Simulation summary

According to mBEEF, the SnGa2AuSr(100) surface (Imm2) (8.7 Å thick film) has a workfunction of 3.97 eV.

According to GAM, Sc6Mg2N (Fm-3m) has a density of states N(E) averaged over approximately EF ± 0.2 eV of 0.949 states/eV per atom.

According to r²SCAN, a Fe(Zn) center (site 1 of 3) in Zn5CdSe6 (C222) (sublattice concentration 1/10) has a unit cell dimension a of 5.735 Å, a unit-cell parameter b of 17.18 Å, a c lattice constant of 5.773 Å, an average nearest-neighbor distance at the 4-coordinate dopant site of 2.461 Å and a relative variation of the volume per atom of 0.141 %.

According to HSE, an O(i)^{×} center in silver bismuth tungstate (AgBiW2O8) (I-4) (24-atom cell, μi = μi(pure element)) (remark: doubtful: it includes the strain energy of another functional's geometry) has a formation enthalpy of 3.49 eV.

According to r2SCAN+D3(BJ), Hf3ZrSe6Te2 (Cm) has a unit cell dimension a of 14.40 Å, a unit-cell parameter b of 3.814 Å, a c lattice constant of 13.21 Å, a mass density of 6.969 g/cc, a mean nearest-neighbour (NN) spacing of 2.693 Å and a β angle of the conventional unit cell of 117.1 deg.

At the HSE level, the AlGaNSb(010) surface (Cc) (3.7 Å thick film) shows a computed energy gap of 2.28 eV.

According to HSE12+SOC, PbY2Te4 (C2/m) has a computed minimum direct band gap of 1.397 eV and a directionally averaged hole effective mass (harmonic mean) of 0.375 mₑ.

At the HISS level, the (010) surface of AgInTiS3 (Cmcm) (22.7 Å film) shows a computed energy gap of 0.50 eV.

According to AM05, Tl2ZrF6 (P-3m1) has an atomic volume of 17.9 Å³ per atom.

At the r²SCAN level, an In(Zn) center in ZnSr4Ba (P4/mmm) (sublattice concentration 1/4) shows a density of states N(E) averaged over approximately EF ± 0.4 eV of 1.142 states/eV per atom.

At the r²SCAN level, the SnCo2U2(100) surface (P4/mbm) (10.8 Å thick film) (remark: doubtful) shows a workfunction of 3.35 eV.

At the GGA-PBEsol level, a V(C)^{×} center (next to 1 Nb and 5 Ta) in NbTa3TiC5 (Cm) (30 atoms per supercell) shows a density of states N(E) averaged over approximately EF ± 0.4 eV of 0.309 states/eV per atom.